First-principles data

| Formula | Space group | Case | Method | Remark | Result |
|---|---|---|---|---|---|
| gaseous Se(vinyl)2 | - | name: divinylselenium | binary-encounter-Bethe (BEB) theory on G0W0 levels//ωB97X-D3(BJ) | not checked against measurements | rate coefficient for ionization by electron impact (Maxwell–Boltzmann distribution, k_BT_e = 2 eV) 7.1e-16 m³/s; rate coefficient for ionization by electron impact (Maxwell–Boltzmann distribution, k_BT_e = 3 eV) 4.6e-15 m³/s; rate coefficient for ionization by electron impact (Maxwell–Boltzmann distribution, k_BT_e = 5 eV) 2.5e-14 m³/s; rate coefficient for ionization by electron impact (Maxwell–Boltzmann distribution, k_BT_e = 10 eV) 1.2e-13 m³/s |
| O-doped wurtzite AlN with O on 6.25% of anion sites and charge-compensating vacancies on 2.08% of cation sites | - | (0001) film at 0% biaxial strain, Al47N45O3 cell, lowest unconstrained path found for polarization reversal in 48 formula units | HSE06 on r2SCAN+rVV10 geometries | - | computed energy band gap (at the transition state) 4.8 eV |
| Ca-substituted Zn0.67Mg0.33O in the zinc blende structure, with a Ca cation site fraction of 8.33% | - | 0 GPa, Zn28Mg16Ca4O48 quasirandom supercell, single configuration | LDA | not checked against measurements | E − E_wz 27.0 meV per formula unit |
| alpha-Al2O3 | R-3c | chlorine substituting for oxygen neighboring silicon substituting for aluminum, charge -1, spin 1/2, about C1 symmetry, nucleus: Al with 5 O at 1.80 to 1.99 Å and 1 Cl at 2.13 Å, 4.49 Å from the atom with the most spin | DD-PBE0 on HSE06 geometries | the isotropic part lacks core polarization | isotropic hyperfine parameter a for ²⁷Al 20.5 MHz; axial part b of the aluminum-27 hyperfine interaction (A∥ = A_iso + 2b) 1.36 MHz |